Computed values

- bare Pt(111), O atom (bonded to C; O-C 1.14 Å; one of 3 alike) of intact adsorbed Mo(CO)6, coverage 0.94 per nm²: PBEsol ΔSCF on r2SCAN+rVV10 geometries (remark: its lab check passed, but had no case like this; at best metastable, as a reacted form is lower; a charge-transfer final state, so the main line may lie higher) core-level O 1s binding energy (from the Fermi level, calibrated to one measured line) 532.36 eV